Simulation summary

crystal & symmetry & case & method & remark & result \\
\hline
TiRh5Zn2 & I4/mmm & - & GGA-PBEsol & - & elastic constant C33 281.2 GPa; elastic constant C44 145.9 GPa; Poisson's ratio (Hill average) 0.295; longitudinal speed of sound in a polycrystal 5.873 km/s; transverse speed of sound in a polycrystal 3.168 km/s; elastic Debye temperature 442.5 K \\
Ti3Mo13 & Amm2 & V substituting for Mo (site 6 of 7), 1 in 26 & GGA-PBEsol & - & density of states within about 0.4 eV of the Fermi level 0.639 states/eV per atom \\
Hf5Te4 & #87 & Mo substituting for Hf (Mo_Hf) (12-fold site), sublattice concentration 1/15 & GGA-PBEsol & - & substitution energy 0.60 eV \\
ScSb3S6 & P21/m & La substituting for Sc, 1 in 4 & r2SCAN+D3(BJ) & - & substitution energy -1.09 eV \\
PbGe3Se4 & #6 & - & r2SCAN+rVV10 & - & formation energy -0.26 eV per atom \\
Zn2AgSc4Mg & #166 & Hg substituting for Ag (Hg_Ag), doped with 25% mercury & HSE06 & - & density of states within about 0.4 eV of the Fermi level 0.561 states/eV per atom \\
Ga3AuNi4 & #123 & - & HSE03 & - & density of states within about 0.4 eV of the Fermi level 0.379 states/eV per atom \\
WAl3 & Pmm2 & neutral Al vacancy (site 3 of 3), 32-atom cell, Al-rich & rev-vdW-DF2 & doubtful: it includes the strain energy of another functional's geometry & formation energy 1.80 eV \\
fluorite-type CoSi2 & - & - & optB86b-vdW & - & density of states within about 0.4 eV of the Fermi level 0.352 states/eV per atom \\
Sc3RhNi2Ge3 & Amm2 & - & GGA-PBEsol & - & volume 15.4 Å³ per atom \\
Ga3AuSc2 (11-20) & #156 & 6.5 Å thick & PET-OMAD-S (machine-learned potential) & - & surface energy 1.38 J/m² \\
Al3Cu2NiIr2 & #35 & neutral vacant Cu site (Va_Cu), supercell size: 32 atoms, reference: pure elements & GGA-PBEsol & - & formation energy 1.13 eV \\
AuMg2Sr & #63 & La substituting for Sr (La_Sr), sublattice concentration 1/8 & r2SCAN+SOC & doubtful: it includes the strain energy of another functional's geometry & substitution energy -0.16 eV \\
TaWS4 & R3m & P substituting for S (site 4 of 4), 1 in 16 & r2SCAN+SOC & doubtful: it includes the strain energy of another functional's geometry & substitution energy 2.14 eV \\
Al2EuGe2 (11-20) & #164 & 8.4 Å thick & r²SCAN & - & work function 3.44 eV \\
Ga3Hf & #69 & - & r²SCAN & - & reflectance at 589 nm 55.46 %; refractive index at 589 nm 5.391; extinction coefficient at 589 nm 2.752; refractive index at 193 nm 1.165; extinction coefficient at 193 nm 2.718 \\